compound & space group & system & theory & remark & electron affinity [eV] \\
\hline
TlFe2S2 & Cmcm & (150) surface, ending in S over TlFe2, from the bulk band edges & hybrid DFT (HSE06) & - & 3.17 \\
BaAl$_{4}$O$_{7}$ (010) surface & Pnma & Al termination above 2 O, from the bulk band edges & DFT (r2SCAN) & - & 2.21 \\
AgIn$_{2}$AsTe$_{2}$ (001) surface & I$\bar{4}$m2 & half a layer of Ag termination above Te, from the bulk band edges & r²SCAN+rVV10 & - & 4.73 \\
apatite-type Sr$_{5}$(PO$_{4}$)$_{3}$Cl (10$\bar{1}$0) surface & - & half a layer of Sr termination above 2 O, from the bulk band edges & DFT (r2SCAN) & - & -0.70 \\
SrLa$_{2}$RhO$_{6}$ (010) surface & P2$_{1}$/c & O termination above O and LaO, from the bulk band edges & DFT (r2SCAN) & - & 3.93 \\
AgSbSO$_{2}$F$_{6}$ (10$\bar{1}$) surface & P2$_{1}$/c & 4 F termination above F, from the bulk band edges & DFT (r2SCAN) & - & 4.87 \\
Ag$_{2}$SbBS$_{4}$ (010) surface & Pmn2$_{1}$ & 2 Ag termination above 2 S, from the bulk band edges & hybrid DFT (HSE06) & - & 4.03 \\
SrCaAuBi & F-43m & (331) surface, ending in half a plane of Au over Ca, from the bulk band edges & r²SCAN+rVV10 & - & 2.86 \\
AgSn$_{2}$TeS$_{3}$ (0001) surface & R$\bar{3}$m & half a layer of Sn termination above Te, from the bulk band edges & hybrid DFT (HSE06) & - & 4.59 \\
BiIrS (100) surface & P2$_{1}$3 & BiS termination above Ir, from the bulk band edges & DFT (r2SCAN) & - & 4.05 \\
C$_{4}$H$_{8}$K$_{2}$N$_{4}$NiO$_{10}$ (011) surface & P2$_{1}$/c & 2 H termination above H, from the bulk band edges & r²SCAN+U+rVV10 & - & 2.05 \\
MgFe$_{2}$O$_{4}$ (100) surface & Cmcm & MgFe$_{2}$O$_{4}$ termination above MgFe$_{2}$O$_{4}$, from the bulk band edges & hybrid DFT (HSE06) & - & 4.09 \\
ordered GeSe$_{0.5}$S$_{1.5}$ (40$\bar{1}$) surface & Cm & S termination above Se, from the bulk band edges & r²SCAN+rVV10 & - & 4.48 \\
MgP4 & P21/c & (001) surface, ending in half a plane of Mg over P, from the bulk band edges & DFT (r2SCAN) & - & 3.96 \\
ordered Ge$_{0.1875}$Si$_{0.8125}$ (1$\bar{2}$3) surface & P1 & GeSi$_{7}$ termination above Ge$_{2}$Si$_{6}$, from the bulk band edges & DFT (r2SCAN) & - & 4.39 \\
skutterudite IrP$_{3}$ (100) surface & - & half a layer of P termination above P and Ir, from the bulk band edges & hybrid DFT (HSE06) & - & 4.13 \\
FNbO$_3$Zn (20$\bar{1}$) & C2/m, #12 & top layer F, then Zn and 2 O, from the bulk band edges & hybrid DFT (HSE06) & - & 2.95 \\
6-MnP$_{4}$ (010) surface & - & half a layer of P termination above P, from the bulk band edges & DFT (r2SCAN) & - & 4.51 \\
Na$_{2}$O$_{2}$ (10$\bar{1}$0) surface & P$\bar{6}$2m & Na termination above 2 O, Na and Na$_{2}$O$_{2}$, from the bulk band edges & DFT (r2SCAN) & - & 1.28 \\
fluorite-type BaF$_{2}$ (331) surface & - & F termination above Ba, from the bulk band edges & hybrid DFT (HSE06) & - & -0.39 \\
CoB$_{2}$S$_{4}$O$_{16}$ (10$\bar{1}$) surface & P2$_{1}$/c & O (out of 3 O) termination above O, S, half a layer of O, O, S, BO, 2 O (out of 3 O) and Co, from the bulk band edges & hybrid DFT (HSE06) & - & 5.16 \\
Ir$_{4}$Ge$_{5}$ (100) surface & P$\bar{4}$c2 & Ge termination above Ge and 4 Ir, from the bulk band edges & hybrid DFT (HSE06) & - & 4.08 \\
SmCrS$_{3}$ (001) surface & Pnma & S termination above Sm, from the bulk band edges & DFT (r2SCAN) & 4f levels left out & 4.46 \\
Cu$_{2}$InAlSe$_{3}$S (010) surface & P1 & Se termination above In, from the bulk band edges & DFT (r2SCAN) & - & 4.42 \\